Computed values

Formula & Space group & System & Theory & Mean nearest-neighbour distance [Å] & Film thickness (nucleus to nucleus) [Å] & Separation of the closest pair of atoms [Å] \\
\hline
tetragonal HfTaC$_2$ & No. 129 & (110) slab, 4.5 Å thick layer & r2SCAN & 2.186 & 2.314 & 2.136 \\